{"compound": "AgAlK4Sn2", "space_group": "C2/m", "method": "PET-OMAD-S (machine-learned potential)", "energy of formation [eV/atom]": -0.15}